Simulation summary

Sn₂S₃Te (P3m1, trigonal), using the Mo₂S₃Te cell parameters by PBE => DOS within ~0.2 eV of EF 0.303 states/eV per atom